DFT results

polar o-HfO2 with 6.25% of the cations replaced by Al and 1.56% of the O sites left vacant as compensation (-3% biaxially strained (001) film, disorder represented by a single Hf30Al2O63 SQS, concerted polarization flip along the tetragonal pathway) was studied in r2SCAN+rVV10, where its volume per cation site (at the transition state) equals 31.47 Å³ and its calculated band gap (at the transition state) equals 4.56 eV.

polar o-ZrO2 with 3.12% of the cations replaced by Ba and 1.56% of the O sites left vacant as compensation ((111) film, +1% biaxial strain, one Zr31BaO63 SQS, lowest-barrier unconstrained switching path found, 32 f.u.) was studied in r2SCAN+rVV10, where its volume per cation site (at the transition state) equals 34.61 Å³ and its calculated band gap (at the transition state) equals 4.30 eV.

magnesium-doped ZnO, hexagonal BN-like polymorph with planarity enforced, 50% cation-site doping (in-plane cell vectors of the wurtzite phase's (0001) plane scaled by -1% biaxial strain, one special quasi-random Zn24Mg24O48 cell) was studied in r2SCAN+rVV10, where its volume per cation site equals 20.81 Å³, its c/a ratio equals 1.446 and its mean in-plane stress (positive if tensile) equals -27.6 GPa.

Al0.75Sc0.25N (wurtzite), In content 12.5% of cation sites (unstressed, one Al30Sc12In6N48 SQS, +P to −P along the lowest unconstrained path located, 48 f.u. switched) was studied in r2SCAN+rVV10, where its volume per cation site (at the transition state) equals 23.92 Å³, its c/a ratio (at the transition state) equals 1.555 and its calculated band gap (at the transition state) equals 3.01 eV.

the non-polar Pbcn phase of ZrO2 with 37.5% of the cations replaced by Sn (zero pressure, one Zr20Sn12O64 SQS) was studied in r2SCAN+rVV10, where its volume per cation site equals 36.34 Å³.

Within r2SCAN+rVV10, indium-doped GaN, hexagonal BN-like polymorph with planarity enforced, 33.3% cation-site doping (in-plane cell vectors of the wurtzite phase's (0001) plane scaled by +1% biaxial strain, one special quasi-random Ga32In16N48 cell) is found to have a volume per cation site of 24.66 Å³, a c/a ratio of 1.544 and a mean in-plane stress (positive if tensile) of -12.0 GPa.

polar o-ZrO2 with 6.25% of the cations replaced by Al and 1.56% of the O sites left vacant as compensation ((001) epitaxial film, biaxial strain of +1%, alloy modelled by one Zr30Al2O63 SQS, spatially uniform switching by oxygen transit through the metal planes, via Pbcm) was studied in r2SCAN+rVV10, where its volume per cation site (at the transition state) equals 33.24 Å³ and its calculated band gap (at the transition state) equals 3.76 eV.

the antipolar Pbca polymorph of ZrO2 containing 3.12% gadolinium in its cation sublattice and 1.56% fluorine in its anion sublattice (zero pressure, one Zr31GdO63F SQS) was studied in r2SCAN+rVV10, where its volume per cation site equals 33.89 Å³.

Within r2SCAN+rVV10, GaN:Mg,O (rock salt, Mg cation fraction 4.17%, O anion fraction 4.17%) (zero pressure, one Ga46Mg2N46O2 SQS) is found to have a volume per cation site of 18.70 Å³.

Within r2SCAN+rVV10, wurtzite ZnO with Ca on 33.3% of the cation sites (stress-free, one quasi-random Zn32Ca16O48 cell, uniform polarization reversal through the layered hexagonal structure) is found to have a volume per cation site (at the transition state) of 25.45 Å³, a c/a ratio (at the transition state) of 1.283 and a calculated band gap (at the transition state) of 2.04 eV.

GaN (wurtzite), B content 12.5% of cation sites (zero pressure, one Ga42B6N48 SQS) was studied in r2SCAN+rVV10, where its volume per cation site equals 21.03 Å³, its c/a ratio equals 1.632 and its mean internal parameter u equals 0.3766.

P42/nmc tetragonal Hf0.5Zr0.5O2, Ba on 3.12% of cation sites, compensating O vacancies on 1.56% of O sites (Zr16Hf15BaO63 SQS supercell, one configuration, matched to the polar phase's (001) plane at +1% biaxial strain, own lowest-energy orientation) was studied in r2SCAN+rVV10 (remark: the tetragonal cell is distorted, and is tetragonal only on average), where its volume per cation site equals 34.57 Å³ and its mean in-plane stress (positive if tensile) equals 3.8 GPa.

Pca2₁ ZrO2 with 3.12% Y on cation sites and 1.56% F on anion sites (fully relaxed, one Zr31YO63F SQS, uniform switching through the tetragonal P4_2/nmc structure) was studied in r2SCAN+rVV10, where its volume per cation site (at the transition state) equals 34.15 Å³ and its calculated band gap (at the transition state) equals 4.67 eV.

Within r2SCAN+rVV10, Ce-alloyed polar Pca2₁ HfO2 with Ce on 6.25% of cation sites ((001) film, +2% biaxial strain, one Hf30Ce2O64 SQS, lowest-barrier unconstrained switching path found, 32 f.u.) is found to have a volume per cation site (at the transition state) of 34.78 Å³ and a calculated band gap (at the transition state) of 2.33 eV.

antipolar orthorhombic (Pbca) ZrO2 with Lu on 12.5% of the cation sites and Ta on 12.5% of the cation sites (stress-free, one quasi-random Zr24Lu4Ta4O64 cell) was studied in r2SCAN+rVV10, where its volume per cation site equals 33.57 Å³.

polar orthorhombic (Pca21) HfO2 with Ti on 18.8% of the cation sites (stress-free, one quasi-random Hf26Ti6O64 cell, uniform polarization reversal with oxygen crossing the cation planes, through Pbcm) was studied in r2SCAN+rVV10, where its volume per cation site (at the transition state) equals 31.57 Å³ and its calculated band gap (at the transition state) equals 3.27 eV.

Y,Ti-codoped polar orthorhombic (Pca2_1) Hf0.5Zr0.5O2 with Y on 6.25% and Ti on 3.12% of the cation sites and compensating vacancies on 1.56% of the O sites (zero stress, single Zr15Hf14Y2TiO63 SQS, homogeneous polarization switching via Pbcm, O ions crossing the cation planes) was studied in r2SCAN+rVV10, where its volume per cation site (at the transition state) equals 33.18 Å³ and its calculated band gap (at the transition state) equals 3.27 eV.

the P42/nmc tetragonal modification of HfO2 (-3% biaxial strain relative to the polar phase's (001) plane, lowest-energy orientation for this phase) was studied in r2SCAN+rVV10, where its volume per cation site equals 32.26 Å³ and its mean in-plane stress (positive if tensile) equals -9.7 GPa.

Within r2SCAN+rVV10, Er:ZrO2 in the antipolar Pbca phase, 6.25 cation% Er, with compensating V_O on 1.56% of O sites (zero pressure, one Zr30Er2O63 SQS) is found to have a volume per cation site of 33.99 Å³.

P42/nmc tetragonal ZrO2, Bi on 18.8% of cation sites, compensating O vacancies on 4.69% of O sites (zero pressure, one Zr26Bi6O61 SQS) was studied in r2SCAN+rVV10, where its volume per cation site equals 34.83 Å³.

Within r2SCAN+rVV10, polar o-Hf0.5Zr0.5O2 with 6.25% of the cations replaced by Y and 1.56% of the O sites left vacant as compensation ((111) film, +2% epitaxial strain, one Hf15Zr15Y2O63 SQS supercell) is found to have a volume per cation site of 34.61 Å³, a mean polar displacement of the anions from their fluorite sites of 0.248 Å and a mean in-plane stress (positive if tensile) of 6.3 GPa.

Within r2SCAN+rVV10, layered hexagonal (held flat) Al0.67Sc0.33N with Mg on 8.33% of the cation sites and O on 8.33% of the anion sites (stress-free, one quasi-random Al28Sc16Mg4N44O4 cell) is found to have a volume per cation site of 22.09 Å³ and a c/a ratio of 1.251.

Within r2SCAN+rVV10, wurtzite AlN with Sc on 16.7% of the cation sites, with the dopants filling adjacent basal planes in turn (stress-free, Al40Sc8N48 cell, lowest unconstrained path found for polarization reversal in 48 formula units) is found to have a volume per cation site (at the transition state) of 22.40 Å³, a c/a ratio (at the transition state) of 1.620 and a calculated band gap (at the transition state) of 3.71 eV.

wurtzite AlN with Be on 4.17% of the cation sites and O on 4.17% of the anion sites (stress-free, one quasi-random Al46Be2N46O2 cell, uniform polarization reversal through the layered hexagonal structure) was studied in r2SCAN+rVV10, where its volume per cation site (at the transition state) equals 19.37 Å³, its c/a ratio (at the transition state) equals 1.292 and its calculated band gap (at the transition state) equals 3.93 eV.